DFT results

formula	case	theory	remark	result
reaction HF + GeH$_2$(SiH$_3$)$_2$ → GeHF(SiH$_3$)$_2$ + H$_2$ in aqueous solution	in pure water, 1 M undissociated molecules, continuum solvation only	ωB97M-V/C-PCM//B3LYP-D4	checked against only a few measurements	ΔG at 25 °C -22.3 kJ mol⁻¹
the aqueous reaction SiF2(SiH3)2 + H3PO4 → SiF2(SiH3)(OP(O)(OH)2) + SiH4	undissociated molecules at 1 mol/L in pure water, no explicit solvent	r²SCAN-D4/SMD//B3LYP-D4	checked against only a few measurements	ΔG at 25 °C -109.8 kJ mol⁻¹
reaction H$_3$PO$_4$ + Si(OH)$_3$(OBF$_2$) → P(O)(OH)$_2$(OBF$_2$) + Si(OH)$_4$ in aqueous solution	in pure water, 1 M undissociated molecules, continuum solvation only	ωB97M-V/C-PCM//B3LYP-D4	checked against only a few measurements	ΔG at 25 °C 21.6 kJ mol⁻¹
reaction HF + SiF(OH)$_2$(NHSiH$_3$) → SiH$_3$(NH$_2$) + SiF$_2$(OH)$_2$ in aqueous solution	in pure water, 1 M undissociated molecules, continuum solvation only	ωB97M-V/SMD//B3LYP-D4	checked against only a few measurements; the continuum hydrates HF too weakly	ΔG at 25 °C -64.5 kJ mol⁻¹; change in electronic energy on reaction -56.2 kJ mol⁻¹
reaction CH$_3$C(O)OOH + GeHF$_2$(GeH$_3$) → CH$_3$COOH + GeHF$_2$(OGeH$_3$) in aqueous solution	in pure water, 1 M undissociated molecules, continuum solvation only	LC-ωPBE-D3(BJ)/SMD//B3LYP-D4	checked against only a few measurements	ΔG at 25 °C -371.3 kJ mol⁻¹
reaction H$_3$PO$_4$ + GeH$_2$(OH)(GeH$_3$) → H$_2$O + P(O)(OH)$_2$(OGeH$_2$GeH$_3$) in aqueous solution	in pure water, 1 M undissociated molecules, continuum solvation only	LC-ωPBE-D3(BJ)/SMD//B3LYP-D4	checked against only a few measurements	ΔG at 25 °C -17.9 kJ mol⁻¹
reaction HCl + InCl$_2$(PH$_2$)(H$_2$O) → PH$_3$ + InCl$_3$(H$_2$O) in aqueous solution	in pure water, 1 M undissociated molecules, continuum solvation only	ωB97M-V/SMD//B3LYP-D4	checked against only a few measurements	ΔG at 25 °C -50.0 kJ mol⁻¹; change in electronic energy on reaction -50.1 kJ mol⁻¹
reaction CH$_3$C(O)OOH + SiH$_2$(OH)(SnH$_3$) → CH$_3$COOH + SiH$_2$(OH)(OSnH$_3$) in aqueous solution	in pure water, 1 M undissociated molecules, continuum solvation only	ωB97M-V/C-PCM//B3LYP-D4	checked against only a few measurements	ΔG at 25 °C -452.4 kJ mol⁻¹
NH$_3$ + In(OH)$_2$(OIn(OH)$_2$(H$_2$O))(H$_2$O) = In(OH)$_2$(NH$_2$)(H$_2$O) + In(OH)$_3$(H$_2$O) (aqueous, left to right)	in pure water, 1 M undissociated molecules, continuum solvation only	LC-ωPBE-D3(BJ)/SMD//B3LYP-D4	checked against only a few measurements	ΔG at 25 °C -6.9 kJ mol⁻¹
reaction Si(OCH$_3$)(OSiH$_3$)$_3$ + HF → SiF(OCH$_3$)(OSiH$_3$)$_2$ + SiH$_3$(OH) in aqueous solution	in pure water, 1 M undissociated molecules, continuum solvation only	r²SCAN-D4/SMD//B3LYP-D4	checked against only a few measurements; the continuum hydrates HF too weakly	ΔG at 25 °C -30.8 kJ mol⁻¹
reaction HCl + GeF(OH)$_2$(OSiH$_3$) → SiH$_3$(OH) + GeFCl(OH)$_2$ in aqueous solution	in pure water, 1 M undissociated molecules, continuum solvation only	LC-ωPBE-D3(BJ)/SMD//B3LYP-D4	checked against only a few measurements	ΔG at 25 °C -21.4 kJ mol⁻¹
reaction H$_2$O + Si(SiH$_3$)(OSiH$_3$)$_3$ → SiH$_3$(OH) + Si(OH)(SiH$_3$)(OSiH$_3$)$_2$ in aqueous solution	in pure water, 1 M undissociated molecules, continuum solvation only	PBE0-D3(BJ)/SMD//B3LYP-D4	checked against only a few measurements	ΔG at 25 °C 9.0 kJ mol⁻¹
the aqueous reaction H2O2 + Si(OH)3(SiH3) → Si(OH)3(OOH) + SiH4	undissociated molecules at 1 mol/L in pure water, no explicit solvent	r²SCAN-D4/SMD//B3LYP-D4	checked against only a few measurements	ΔG at 25 °C -102.7 kJ mol⁻¹
reaction between H$_3$PO$_4$ and GaCl$_2$(AsH$_2$)(H$_2$O) in aqueous solution giving P(O)(OH)$_2$(OGaCl$_2$(H$_2$O)) and AsH$_3$	in pure water, 1 M undissociated molecules, continuum solvation only	DLPNO-CCSD(T)/CBS//B3LYP-D4 plus ωB97M-V/SMD solvation	checked against only a few measurements	ΔG at 25 °C -23.7 kJ mol⁻¹
reaction Si(OH)(CH$_3$)$_2$(OSiH$_3$) + H$_2$O → Si(OH)$_2$(CH$_3$)$_2$ + SiH$_3$(OH) in aqueous solution	in pure water, 1 M undissociated molecules, continuum solvation only	LC-ωPBE-D3(BJ)/SMD//B3LYP-D4	checked against only a few measurements	ΔG at 25 °C 8.9 kJ mol⁻¹
the aqueous reaction H3PO4 + [Si(OH)3(OIn(OH)3)]⁻ → [P(O)(OH)2(OIn(OH)3)]⁻ + Si(OH)4	undissociated molecules at 1 mol/L in pure water, no explicit solvent	DLPNO-CCSD(T)/CBS//B3LYP-D4 plus ωB97M-V/SMD solvation	checked against only a few measurements	ΔG at 25 °C -42.7 kJ mol⁻¹